DFT results

Compound	Case	Theory	Remark	Result
α-cristobalite SiO2(101) with 4.9 single silanols per nm²	those unreacted O-H bonds that were held in place (2 per cell) around the step B-O-H* + HfCl4 → B-O-HfCl3* + HCl (earlier: BCl3 binds at O-H and loses Cl as HCl, then H2O replaces the grafted group's Cl with OH, releasing HCl (twice)), 1.6 nm² cell	finite-field PBEsol	not checked against measurements; the product may have lower forms; each bond is taken as a local mode	summed infrared intensity of their stretches (after the step, field normal to the surface) 29 km/mol
Si₀.₅Ge₀.₅(100) in which the dimer Si carries OH and the dimer Ge carries H, alternating sides along the row	those unreacted O-H bonds that were held in place (1 per cell) around the step O-H* + MoO2Cl2 → O-MoO2Cl* + HCl, 1.2 nm² cell	finite-field PBEsol	not checked against measurements; one random arrangement of the alloy; each bond is taken as a local mode	summed infrared intensity of their stretches (before the step, field normal to the surface) 18 km/mol
Si(100)-2×1 saturated with one OH and one H per dimer (OH groups aligned on one side of the row)	those unreacted O-H bonds that were held in place (2 per cell) around the step O-H* + O-HfCl3* → (O)2HfCl2* + HCl (earlier: HfCl4 binds at O-H and loses Cl as HCl), 1.2 nm² cell	finite-field PBEsol	not checked against measurements; the product may have lower forms; each bond is taken as a local mode	summed infrared intensity of their stretches (after the step, field normal to the surface) 29 km/mol